amorphous HfO₂ with 6.7 OH per 100 Å² of surface, reaction [C4H9S]* + ZnEt2 → Et* + [C4H9S]ZnEt (ZnEt2 = diethylzinc) at a full inhibitor layer of butanethiol (bound by BuSH + OH* → C4H9S* + H2O; 3.3 per nm²), in-plane cell area 1.19 nm², pressure of the gas 10 Pa | transition-state theory on rev-vdW-DF2//r²SCAN+rVV10 (remark: not checked against measurements; from a constrained structure, not a true saddle; one patch of a glass that a learned potential made; the constraint may raise the top; with estimated vibrations) | log10 of the surface reaction rate constant relative to the adsorbed state, k in s⁻¹, T = 250 °C 5.4